Task: estimate the MACE-MPA-0 (machine-learned potential) result for Lu2AlGaO6 [R3].
Answer: Hill-averaged shear modulus GH 76.77 GPa, Young's modulus (Voigt–Reuss–Hill average) 196.7 GPa, maximum zone-centre phonon frequency ω_max of the modelled cell 657.0 1/cm, E_mix (ref. LuAlO3 and LuGaO3, both R3c) 7.686 meV atom⁻¹, VRH Poisson's ratio 0.281 and isotropic aggregate VP 5.552 km/s

Task: estimate the r2SCAN+D3(BJ) result for the (010) facet of aluminum niobate (AlNbO4) [Pbcn] (5.6 Å slab).
Answer: ionization potential 7.76 eV

Task: estimate the PBEsol result for a neutral As-on-Hg antisite in HgZn4As3 [P4/mmm] (32-atom cell).
Answer: D(E) averaged from about 0.4 eV below to about 0.4 eV above EF 0.241 states/eV per atom

Task: estimate the PBEsol result for a neutral Pt-on-Pd antisite (next to 9 Pd and 3 Pt) in PtPd4 [R-3m] (35-atom cell, Pd-rich).
Answer: formation energy E_f 0.01 eV

Task: estimate the PET-OMat-S (machine-learned potential) result for a (11-20)-oriented InGaBP3 surface [P3m1] (3.7 Å slab).
Answer: surface formation energy 0.25 J/m²

Task: estimate the PBE result for Al7P3As4 [C2].
Answer: average bond length from As to its 4 closest atoms 2.474 Å

Q: What does PBE give for ScZr3Si4 [Imm2]?
A: The mean atomic volume is 17.8 Å3/atom.

Task: estimate the PBE result for WVSe2Te2 [P-6m2].
Answer: D(E) averaged from about 0.4 eV below to about 0.4 eV above EF 0.262 states/eV per atom, DOS spin polarization near EF -30.26 % and largest on-site spin moment 1.369 μ_B

Task: estimate the PBE result for Hf_{La} in LiLaSnP2 [Pmmm] (x_Hf = 25%).
Answer: D(E) averaged from about 0.4 eV below to about 0.4 eV above EF 0.346 states/eV per atom

Task: estimate the PBE result for CoNiSi4 [R-3m].
Answer: lattice parameter a 3.805 Å and unit cell dimension c 18.65 Å

Q: What does LDA give for Ti substituting for Ta in Ta3CN2 [R32] (1 in 12)?
A: The D(E) averaged from about 0.4 eV below to about 0.4 eV above EF is 0.477 states/eV per atom.

Task: estimate the r²SCAN result for TaMoW2CN3 [P3m1].
Answer: ΔEf -0.51 eV per atom

Q: What does PBEsol give for Ti_{Mn} in orthorhombic MnAl6 (on 1 of 4 sublattice sites)?
A: The D(E) averaged from about 0.4 eV below to about 0.4 eV above EF is 0.454 states/eV per atom.

Task: estimate the r2SCAN+rVV10 result for a (001)-oriented rock-salt thorium mononitride surface [Fm-3m] (7.7 Å slab).
Answer: D(E) averaged from about 0.2 eV below to about 0.2 eV above EF 0.347 states/eV per atom

Q: What does MACE-MPA-0+D3(BJ) (machine-learned potential) give for InGa3Te2SeS [Cm]?
A: The Hill-averaged shear modulus GH is 14.17 GPa, the Young's modulus (Voigt–Reuss–Hill average) is 36.29 GPa, the maximum zone-centre phonon frequency ω_max of the modelled cell is 273.9 1/cm, the E_mix (ref. In4Te2SeS and Ga4Te2SeS, both Cm) is 20.99 meV atom⁻¹ and the VRH Poisson's ratio is 0.280.

Q: What does PBE give for HfZrCN [R3m]?
A: The mean atomic volume is 12.4 Å3/atom.